BaSbAuTe₃ (space group P2₁/m, no. 11) | PET-OMAD-S (machine-learned potential) | K0 29 GPa
ZrNbAl₄ (space group F-43m, no. 216) | optB86b-vdW | K0 130 GPa
HfNbTi2N2 (space group Pm) | PET-MAD-S 1.6 (machine-learned potential) | K0 186 GPa
LuZnAsO (space group R-3m) | PBEsol | K0 103 GPa